DFT results

crystal, space group, functional, onset of direct absorption at 1 per μm [eV], calculated onset above band gap [eV], onset of direct absorption at 10 per μm [eV], direct absorption at 589 nm [per μm], efficiency of an ideal solar cell 0.5 μm thick by direct absorption [%]
C8H15AlN4O8P2, P-1, r2SCAN+rVV10 shifted to the HSE06 gap, 5.85, 0.08, 5.99, 0.00, 0.0
C6H5N5, #9, r2SCAN+rVV10 shifted to the HSE06 gap, 4.21, 0.09, 4.21, 0.00, 0.0
AgHI, C2/m, r2SCAN+rVV10 shifted to the HSE06 gap, 3.27, 0.01, 4.15, 0.00, 2.4
Li2CoSnO4, P2/m, r2SCAN+U shifted to the HSE06 gap, 4.55, 1.11, 5.34, 0.00, 0.0
C12H7Br3O, P-1, r2SCAN+rVV10 shifted to the HSE06 gap, 4.50, 0.07, 4.87, 0.00, 0.0
LaSrBr5, #11, r2SCAN+rVV10 shifted to the HSE06 gap, 4.40, 0.32, 4.97, 0.00, 0.0
AlBiBaS4, #11, r2SCAN+rVV10 shifted to the HSE06 gap, 3.01, 0.22, 3.26, 0.00, 4.2
SnCs2Te3O12, #166, r2SCAN shifted to the HSE06 gap, 3.47, 0.85, 4.53, 0.00, 1.2